First-principles data

## Si: the Si(001) surface with 1 C, 2 Ge and 1 H added, structure 307de5
r2SCAN results
energy from the start: -2.89 eV

## HfO2: monoclinic HfO2 with 1 Ag, 1 C, 1 O and 1 H added, in charge state +2, structure 6d0364
PBEsol results
energy from the start: 0.44 eV

## SiC: 4H-SiC with 2 N and 1 O added, and 1 C and 1 Si removed, in charge state −1, structure 86ce90
PBEsol results
energy from the start: -0.72 eV

## SiO2: α-quartz with 1 B added, and 1 O and 1 Si removed, in charge state −1, structure 0ea300
PBEsol results
energy from the start: -0.95 eV